Computed values

the reaction SiH3N(CH3)2* → N(CH3)2* + SiH3* on Si-terminated PtSi(011) (axes b < a < c) | optB88-vdW//rev-vdW-DF2 (remark: the same calculation in rev-vdW-DF2 missed its lab check) | activation barrier relative to the adsorbed reactant 0.52 eV | transition-state energy relative to the gas-phase reactant -0.91 eV
C2* → 2 C* on the Mo(111) surface | r²SCAN+rVV10//rev-vdW-DF2 (remark: the same calculation in rev-vdW-DF2 missed its lab check) | activation barrier relative to the adsorbed reactant 2.10 eV
reaction Ru(cymene)(chd)* → Ru(cyclo[C(C(CH3)2)CHCHC(CH3)CHCH])(chd)* + H* on Ru(10-11), chd: 1,3-cyclohexadiene, cymene: p-cymene | r²SCAN+rVV10//rev-vdW-DF2 (remark: the same calculation in rev-vdW-DF2 missed its lab check) | activation barrier relative to the adsorbed reactant 0.27 eV | transition-state energy relative to the gas-phase reactant -2.23 eV
splitting of CHOH* into CH* and OH* on the tetragonal WSi2(112) surface with silicon as the outermost layer | optB88-vdW//rev-vdW-DF2 (remark: the same calculation in rev-vdW-DF2 missed its lab check; the surface itself rearranges) | activation barrier relative to the adsorbed reactant 0.51 eV